DFT results

SevenNet-0 (machine-learned potential) predicts that substitutional Ga on the Al site (Ga<sub>Al</sub>) in ordered Sc<sub>0.6</sub>Al<sub>0.4</sub>N (R-3m, #166) (1/8 substitution) has a substitution energy of 2.06 eV.
r2SCAN+D3(BJ) predicts that substitutional O on the N site (O<sub>N</sub>) (site 1 of 5) in YSc<sub>3</sub>AlN<sub>5</sub> (R3m, #160) (1/15 substitution) (remark: doubtful) has a substitution energy of -3.06 eV.
r2SCAN gives substitutional Pb on the Ti site (Pb<sub>Ti</sub>) (site 2 of 4) in Ti<sub>6</sub>CN<sub>5</sub> (P2/m, #10) (1/12 substitution) (remark: doubtful: it includes the strain energy of another functional's geometry) a substitution energy of 9.34 eV.
LAK predicts that substitutional Mg on the Al site (Mg<sub>Al</sub>) (site 1 of 2) in InAl<sub>2</sub>As<sub>3</sub> (P3m1, #156) (in-plane biaxial strain of -1%, (0001) orientation (pseudocubic {111}), 1-in-8 substitution) (remark: doubtful: it includes the strain energy of another functional's geometry) has a substitution energy of 0.70 eV.
PBE+D3(BJ) gives substitutional Sc on the Nb site (Sc<sub>Nb</sub>) (site 4 of 4) in ordered NbSe<sub>1.75</sub>Te<sub>0.25</sub> (P3m1, #156) (1/12 substitution) a substitution energy of -0.57 eV.
PBEsol gives Bi substituting for Se in Li4BaSe2I2 (P4/mmm) (1 in 8) (remark: doubtful: it includes the strain energy of another functional's geometry) a substitution energy of 3.41 eV.
PBEsol gives Pb substituting for In (site 1 of 4) in In4AlSb5 (Cm) (1 in 12) (remark: doubtful) a substitution energy of 0.72 eV.
PBEsol gives Se substituting for As (site 5 of 6) in GaB5As6 (Cm) (1 in 18) (remark: doubtful: it includes the strain energy of another functional's geometry) a substitution energy of 1.52 eV.
r2SCAN predicts that substitutional Hf on the Nb site (Hf<sub>Nb</sub>) in rock-salt niobium(IV) carbide (1/16 substitution) has a substitution energy of -0.92 eV.
MACE-MPA-0 (machine-learned potential) predicts that substitutional Zn on the Ga site (Zn<sub>Ga</sub>) in ordered In<sub>0.5</sub>Ga<sub>0.5</sub>P<sub>0.5</sub>Sb<sub>0.5</sub> (R3m, #160) (1/7 substitution) has a substitution energy of 0.01 eV.
SevenNet-0 (machine-learned potential) predicts that substitutional P on the O site (P<sub>O</sub>) in Hf<sub>6</sub>O (P-31c, #163) (1/6 substitution) has a substitution energy of 4.24 eV.
TPSS predicts that substitutional Ge on the Al site (Ge<sub>Al</sub>) in GaAl<sub>2</sub>Sb<sub>2</sub>As (Cm, #8) (1/10 substitution) (remark: doubtful: it includes the strain energy of another functional's geometry) has a substitution energy of 1.04 eV.
SevenNet-l3i5 (machine-learned potential) gives substitutional C on the N site (C<sub>N</sub>) in Re<sub>2</sub>N (P6<sub>3</sub>/mmc, #194) (1/8 substitution) a substitution energy of 0.09 eV.
r2SCAN gives As substituting for Si (3-fold site) in SiSn (Ama2) (1 in 16) a substitution energy of -0.60 eV.
TPSS predicts that substitutional Bi on the Sn site (Bi<sub>Sn</sub>) in ordered Sn<sub>0.5</sub>Ge<sub>0.5</sub>O<sub>2</sub> (P-42<sub>1</sub>m, #113) (1/4 substitution) (remark: doubtful: it includes the strain energy of another functional's geometry) has a substitution energy of 3.17 eV.
PBEsol predicts that substitutional C on the N site (C<sub>N</sub>) (site 4 of 6) in Al<sub>3</sub>B<sub>5</sub>N<sub>8</sub> (Cm, #8) (1/16 substitution) has a substitution energy of 4.31 eV.
PBEsol predicts that substitutional Ge on the As site (Ge<sub>As</sub>) in LiBeAs (P4/nmm, #129) (1/8 substitution) (remark: doubtful) has a substitution energy of 1.25 eV.
PBEsol gives As substituting for Se in rock-salt CaSe (Fm-3m) (1 in 16) a substitution energy of 3.04 eV.
LDA gives Sn substituting for In in hexagonal InGaO3 (P63/mmc) (1 in 6) a substitution energy of 0.80 eV.
LDA gives substitutional Br on the Se site (Br<sub>Se</sub>) (site 4 of 6) in ordered HfS<sub>0.25</sub>Se<sub>1.5</sub>Te<sub>0.25</sub> (Pm, #6) (1/12 substitution) (remark: doubtful: it includes the strain energy of another functional's geometry) a substitution energy of -0.67 eV.
PET-OMat-S (machine-learned potential) gives Sb substituting for Se in HfSeTe (P3m1) (1 in 9) (remark: doubtful: it includes the strain energy of another functional's geometry) a substitution energy of 2.27 eV.
LDA gives Sb replacing Se (Sb(Se)) in Ge3SSeTe (#8) (1 in 4) (remark: doubtful: it includes the strain energy of another functional's geometry) a substitution energy of 1.01 eV.
r2SCAN+rVV10 gives Ag substituting for In (next to 9 Ta) in Ta6In5 (P63/mmc) (1 in 20) (remark: doubtful: it includes the strain energy of another functional's geometry) a substitution energy of 1.29 eV.
vdW-DF-cx predicts that substitutional Pb on the Al site (Pb<sub>Al</sub>) (next to 8 Al and 4 Ta) in TiTaAl<sub>6</sub> (P4/mmm, #123) (1/24 substitution) (remark: doubtful: it includes the strain energy of another functional's geometry) has a substitution energy of 2.19 eV.
MACE-MPA-0 (machine-learned potential) gives substitutional Nb on the Ti site (Nb<sub>Ti</sub>) in Hf<sub>2</sub>TiSe<sub>6</sub> (P-3m1, #164) (1/4 substitution) (remark: doubtful: it includes the strain energy of another functional's geometry) a substitution energy of 0.94 eV.
PBE gives substitutional Nb on the W site (Nb<sub>W</sub>) in WC-type tungsten mononitride (1/18 substitution) (remark: doubtful: it includes the strain energy of another functional's geometry) a substitution energy of -2.36 eV.
PBE gives substitutional Cd on the Al site (Cd<sub>Al</sub>) in ordered In<sub>0.25</sub>Al<sub>0.25</sub>Ga<sub>0.5</sub>Sb (Pmm2, #25) (1/4 substitution) (remark: doubtful) a substitution energy of 0.50 eV.
PBEsol gives substitutional Sr on the La site (Sr<sub>La</sub>) in AuCu3-type lanthanum tristannide (1/8 substitution) a substitution energy of 0.81 eV.
PBEsol gives Cd substituting for Ag in LiAgTa2O6 (R3) (1 in 4) (remark: doubtful) a substitution energy of -0.36 eV.
SevenNet-0 (machine-learned potential) gives substitutional Mo on the W site (Mo<sub>W</sub>) in NbWC (P3m1, #156) (1/9 substitution) a substitution energy of -0.08 eV.
PBEsol predicts that substitutional Sb on the Ge site (Sb<sub>Ge</sub>) (next to 4 Ge) in ordered Sn<sub>0.25</sub>Ge<sub>0.75</sub> (P3m1, #156) (1/27 substitution) has a substitution energy of 0.46 eV.
PBE+D3(BJ) gives substitutional Ge on the N site (Ge<sub>N</sub>) (site 2 of 4) in alpha-silicon nitride (1/16 substitution) (remark: doubtful: it includes the strain energy of another functional's geometry) a substitution energy of 6.89 eV.